## V12AlSn2Sb (Pmmm), 121Sb Mössbauer spectrum
DFT (r2SCAN) results
isomer shift against InSb (Sb): 3.41 mm/s
quadrupole coupling (Sb): -1.05 mm/s
field gradient Vzz (Sb): 2.39 ×10²¹ V/m²
field gradient's asymmetry (Sb): 0.28

## MgAu₂Al (P4/mmm)
DFT (r2SCAN) results
computed band gap with spin-orbit coupling: 0.00 eV

## LiBeGaCl₄ (P2₁/m)
r²SCAN+rVV10 results
electrons per atom (filled shells, Ga 4s): 1.9
band centre from the valence band top (filled shells, Ga 4s): -2.37 eV
electrons per atom (filled shells, Ga 4p): 0.7
electrons per atom (filled shells, Cl 3p): 5.4
band centre from the valence band top (filled shells, Cl 3p): -2.40 eV

## Ba₃Pd₂In₉ (Immm)
DFT (r2SCAN) results
electrons per atom (filled shells, Ba 5p): 5.9
band centre from the Fermi level (filled shells, Ba 5p): -13.82 eV
electrons per atom (filled shells, Pd 4d): 9.4
band centre from the Fermi level (filled shells, Pd 4d): -2.76 eV
electrons per atom (filled shells, In 5s): 1.2
band centre from the Fermi level (filled shells, In 5s): -5.57 eV